Simulation summary

According to DFT-r2SCAN, the tetragonal Cr1 Ti2 Zn1(110) surface (P4/mmm) (6.5 Å film) has a mean nearest-neighbor separation of 2.560 Å, a vertical distance between the film's topmost and bottommost nuclei of 4.354 Å and a separation of the closest pair of atoms of 2.447 Å. According to DFT-r2SCAN, the orthorhombic As1 Rh1 Zr1(010) surface (Pnma) (3.9 Å film) has an electronic DOS in a window of about ±0.2 eV centered on the Fermi energy of 0.702 states/eV per atom.